Compound  Space group  Functional  Remark  one-third of the trace of the hole mobility tensor at 300 K [cm2/V·s]  300 K hole mobility along the crystallographic c axis [cm2/V·s]
tetragonal ordered Sn0.5Ge0.25Si0.25  #115  PBEsol on HSE06 bands + spin-orbit coupling  doubtful  1590  1756